Computed values

amorphous Al$_{2}$O$_{3}$ with 7.2 OH groups/nm², C atom (bonded to 3 H and C; one of 6 alike) of intact adsorbed Mo(NtBu)2(NMe2)2, coverage 0.45 per nm² | HSE06 ΔSCF on r2SCAN+rVV10 geometries (remark: not checked against measurements; one small patch, and a learned potential made the glass; the surface is metastable, as it has a lower form; at best metastable, as a reacted form is lower; a bond of the surface opens) | core-level C 1s binding-energy shift (relative to C bonded to 3 H and C in gaseous Mo(NtBu)2(NMe2)2) 0.34 eV
Ti$_{3}$AlC(001)/monoclinic HfO$_{2}$(001)/Ti$_{3}$AlC(001), Ti atom (bonded to 2 C at 2.02 Å, 1 O at 2.05 Å and 2 Al at 2.83 to 2.91 Å; bonded to the added O; 2.2 Å into the electrode from the electrode's other outer plane) at interstitial O (4.1 Å into the electrode from the electrode's outer plane) in a stack | PBEsol ΔSCF on r2SCAN geometries (remark: atoms' shifts narrowly missed their lab check; one small model of the interface; the stack's own moments are left out) | Ti 2p3/2 core-electron binding energy (CEBE) from the Fermi level, with one-line calibration to experiment 454.69 eV | shift in the titanium 2p binding energy from its average in the interior of the electrode in the structure without the defect 0.10 eV | initial-state (IS) core-level shift ΔE$_{IS}$ of Ti 2p, with the mean binding energy inside the electrode of the defect-free system taken as zero -0.03 eV | final-state (FS) part of the titanium 2p photoemission shift from the average line inside the electrode before the defect is introduced 0.13 eV
GeS$_{2}$ (amorphous), one triplet O2 molecule, at one cell's lowest site, centred 3.74 Å from the nearest atom of the undisturbed glass, closest contact O to S 3.37 Å | r2SCAN+rVV10 (remark: not checked against measurements; a learned potential made the glass; the search can miss sites where the gas takes an electron or reacts) | solution energy (relative to the free gas, negative if bound) -0.26 eV | ZPE term in the dissolution energy 0.01 eV
aqueous cleavage of the Si-O bond of Si-OH at a corner of the cage Si4O6, whose other corners bear H (a cluster model of SiO2) by OH⁻, 3 further explicit waters, etchant at 1 mol/L, an alternative to the lowest path found, associative path | LC-ωPBE-D3(BJ)/SMD//B3LYP-D4 (remark: this method missed its lab check) | activation free energy at 25 °C (largest rise from the reactants or any earlier minimum) 62.6 kJ mol⁻¹
Ti(NMe2)4 adsorbed on bare rutile SnO2(110), coverage 0.78 per nm², intact | r2SCAN+rVV10 (remark: not checked against measurements; depends on the slab's thickness; at best metastable, as a reacted form is lower in r2SCAN+rVV10) | E$_{ads}$ (negative for stable adsorption) -2.65 eV
amorphous In-Zn oxide (In:Zn = 1:5), O atom (neighbours Zn at 1.88 Å (which has 4 O), Zn at 1.90 Å (4 O), Zn at 1.94 Å (4 O)), defect-free, quenched sample 6, 1 eV broadening, energy scale calibrated to ZnO's measured peak | r2SCAN with half a core hole (remark: not checked against measurements; a learned potential made the glass) | O K-edge XAS peak cross-section (1st of 2 peaks) 1.07 Mb | O K-edge XANES peak height (absolute cross section, 2nd of 2 peaks) 0.72 Mb
alpha-cristobalite SiO$_{2}$ (101) surface, single silanol coverage 4.9 /nm², reaction O-Ni(dmamp)* + H2O → O-Ni(OH)* + Hdmamp (co-reactant's ligand exchange; following O-H* + Ni(dmamp)2 → O-Ni(dmamp)* + Hdmamp; the grafted Ni is bonded to one O and one OH of the surface; dmamp = 1-dimethylamino-2-methyl-2-propoxo), 1.63 nm² cell | r2SCAN+rVV10 (remark: the reference surface isn't in its lowest form; the reference surface relaxed to a lower form) | Ni–O distance for the bond formed in the reaction, in the product 1.79 Å
Ag (space group Fm-3m), Rh on Ag's site | RPBE on r2SCAN geometries (remark: not checked against measurements) | solution energy of Rh relative to bulk Rh 0.58 eV
Al5 cluster adsorbed on monolayer MoTe$_{2}$, lowest form found, unreacted with the surface | PBEsol (remark: the same calculation in r2SCAN+rVV10 missed its lab check; the program warned about an electronic state) | binding energy per atom relative to isolated adatoms (positive = bound) 0.79 eV | ΔE for detaching one adatom to infinite separation on the surface 1.07 eV | energy per atom relative to the bulk metal 1.45 eV | average binding energy per atom of the supported cluster, free-atom reference (positive = bound) 2.36 eV | E_3 + E_2 − E$_{N}$ (adsorbed clusters, N the total number of atoms) 2.17 eV
RuHCl$_{3}$ + H$_{2}$ → RuH$_{2}$Cl$_{2}$ + HCl (gas-phase protonolysis) | PW6B95-D3(BJ)//ωB97X-D3(BJ) (remark: the same calculation in ωB97M-V missed its lab check on activation energies; a ground state's spin is unsure) | singlet TS enthalpy relative to isolated reactants (T = 298 K) 69.1 kJ mol⁻¹
tetragonal (P42/nmc) ZrO2 with Nd on 6.25% of the cation sites and compensating vacancies on 1.56% of the O sites, clamped to the polar phase's (001) plane at 0% biaxial strain, in its own lowest orientation, one quasi-random Zr30Nd2O63 cell | HSE06 on r2SCAN+rVV10 geometries (remark: not checked against measurements; 4f levels left out) | highest occupied level relative to that of the polar Pca2_1 film, aligned at the anions -0.08 eV | conduction band minimum relative to that of the polar Pca21 film (aligned at the anions) 0.68 eV
dissociation of adsorbed (CH3)2NNH2 to adsorbed CH3N(CH2)NH2 and H on Ir(111) with 3.1 preadsorbed acetylacetonate ligands per nm², 1.61 nm² cell, acac: acetylacetonate | RPBE//rev-vdW-DF2 (remark: the layer has a lower arrangement that the search missed; the layer rearranges into a higher form than its reference, and a lower one may exist; the search may have missed a lower arrangement of the layer; the reactant is unbound in this method, so this means little) | activation barrier relative to the adsorbed reactant 2.35 eV